Simulation summary

Compound & Symmetry & System & Method & Remark & Result \\
\hline
WC-type tantalum nitride & - & dilute nitrogen-site oxygen & DFT-r2SCAN & with a chemical potential of -2.24 eV for the replaced atom & heat of solution ΔH_sol from the pure element -2.84 eV \\
hexagonal Zr₉Mo₄O₃ & P6₃/mmc, no. 194 & neutral molybdenum monovacancy, site 2a at 0 0 0, Mo-rich & DFT-r2SCAN & - & unrelaxed defect formation energy 3.35 eV; net moment change 0.0 Bohr magnetons \\